Simulation summary

Ca₂NH in P-3m1; DFT-LDA (remark: without LO-TO splitting); highest-frequency Γ mode without LO–TO splitting: 788 cm^-1
ordered Sn₀.₃₇₅Ge₀.₆₂₅ in P3m1, at 0.5 GPa; DFT (PBE) (remark: without LO-TO splitting); highest-frequency Γ mode without LO–TO splitting: 262 cm^-1
GeHfO4 in P-6m2; DFT (PBEsol) (remark: doubtful); reciprocal of the direction-averaged inverse hole effective mass: 2.849 m0
TiTaC₂ in R-3m, -1% uniaxial strain along [0001]; DFT (PBEsol); unit cell dimension a: 3.105 Å; cell parameter along the c axis: 14.96 Å; mass density: 10.08 g/cm³; average nearest-neighbour interatomic distance: 2.177 Å; minimum distance from Ta to its nearest neighbors: 2.197 Å; maximum first-shell Ta–neighbour separation r_max: 2.197 Å